Crystal & Space group & Theory & Result \\
\hline
tetragonal Al2Np2O5 & P4/mmm, no. 123 & r2SCAN shifted to the HSE06 gap & refractive index at long wavelengths 2.60; electronic permittivity 6.78; refractive index at 589 nm 3.14; birefringence at long wavelengths 0.285; birefringence at 589 nm 0.648; onset of direct absorption at 1 per μm 1.98 eV \\
RbPrBeF6 & P21/m & r2SCAN shifted to the HSE06 gap & refractive index at long wavelengths 1.46; electronic permittivity 2.13; refractive index at 589 nm 1.47; birefringence at long wavelengths 0.012; birefringence at 589 nm 0.012; Abbe number 100 \\
rhombohedral In3VO6 & R-3, no. 148 & r2SCAN+U shifted to the HSE06 gap & refractive index at long wavelengths 2.04; electronic permittivity 4.16; refractive index at 589 nm 2.12; birefringence at long wavelengths 0.044; birefringence at 589 nm 0.073; onset of direct absorption at 1 per μm 2.55 eV \\
monoclinic Ce(SH)2Br & P21/m, no. 11 & r2SCAN shifted to the HSE06 gap & refractive index at long wavelengths 1.96; electronic permittivity 3.83; refractive index at 589 nm 2.00; birefringence at long wavelengths 0.025; birefringence at 589 nm 0.029; Abbe number 35 \\
α-Hg3S2Cl2 & I213, no. 199 & r2SCAN+rVV10 shifted to the HSE06 gap & refractive index at long wavelengths 2.26; electronic permittivity 5.13; refractive index at 589 nm 2.37; Abbe number 16; onset of direct absorption at 1 per μm 3.54 eV; computed onset above band gap 0.39 eV \\
triclinic C24H34N2O2Si2 & P-1, no. 2 & r2SCAN+rVV10 shifted to the HSE06 gap & refractive index at long wavelengths 1.67; electronic permittivity 2.80; refractive index at 589 nm 1.70; birefringence at long wavelengths 0.189; birefringence at 589 nm 0.210; Abbe number 34 \\
trigonal BaZn(SO4)2 & P-3, no. 147 & r2SCAN shifted to the HSE06 gap & refractive index at long wavelengths 1.65; electronic permittivity 2.73; refractive index at 589 nm 1.66; birefringence at long wavelengths 0.002; birefringence at 589 nm 0.002; Abbe number 79 \\
tetragonal In2SeS2 & I41md, no. 109 & r2SCAN+rVV10 shifted to the HSE06 gap & refractive index at long wavelengths 2.25; electronic permittivity 5.08; refractive index at 589 nm 2.39; birefringence at long wavelengths 0.048; birefringence at 589 nm 0.039; onset of direct absorption at 1 per μm 2.73 eV \\
monoclinic TlFe3(CO3)4 & C2, no. 5 & r2SCAN+U shifted to the HSE06 gap & refractive index at long wavelengths 2.01; electronic permittivity 4.04; refractive index at 589 nm 2.05; birefringence at long wavelengths 0.215; birefringence at 589 nm 0.551; onset of direct absorption at 1 per μm 0.89 eV \\
Fe(BF4)F & C2/c & r2SCAN+U shifted to the HSE06 gap & refractive index at long wavelengths 1.39; electronic permittivity 1.92; refractive index at 589 nm 1.39; birefringence at long wavelengths 0.032; birefringence at 589 nm 0.035; Abbe number 89 \\
tetragonal CsTaCl2F4 & P42/mcm, no. 132 & r2SCAN shifted to the HSE06 gap & refractive index at long wavelengths 1.57; electronic permittivity 2.46; refractive index at 589 nm 1.59; birefringence at long wavelengths 0.061; birefringence at 589 nm 0.070; Abbe number 39 \\
Hf2PdPtSn2 & Pm & r2SCAN shifted to the HSE06 gap & refractive index at long wavelengths 3.97; electronic permittivity 15.7; refractive index at 589 nm 6.08; birefringence at long wavelengths 0.002; birefringence at 589 nm 0.142; onset of direct absorption at 1 per μm 1.82 eV \\
rhombohedral CeMn2GaO6 & R3, no. 146 & r2SCAN+U shifted to the HSE06 gap & refractive index at long wavelengths 3.30; electronic permittivity 10.9; refractive index at 589 nm 3.24; birefringence at long wavelengths 0.127; birefringence at 589 nm 0.756; onset of direct absorption at 1 per μm 0.99 eV \\
trigonal Ba3Cr2H12 & P-3m1, no. 164 & r2SCAN shifted to the HSE06 gap & refractive index at long wavelengths 1.88; electronic permittivity 3.55; refractive index at 589 nm 1.93; birefringence at long wavelengths 0.011; birefringence at 589 nm 0.011; Abbe number 26 \\
TlAg(BF4)2 & R-3 & r2SCAN shifted to the HSE06 gap & refractive index at long wavelengths 1.49; electronic permittivity 2.21; refractive index at 589 nm 1.50; birefringence at long wavelengths 0.001; birefringence at 589 nm 0.001; Abbe number 70 \\
trigonal Cs2RhAgH6 & P-3m1, no. 164 & r2SCAN shifted to the HSE06 gap & refractive index at long wavelengths 1.93; electronic permittivity 3.73; refractive index at 589 nm 2.01; birefringence at long wavelengths 0.204; birefringence at 589 nm 0.273; Abbe number 15 \\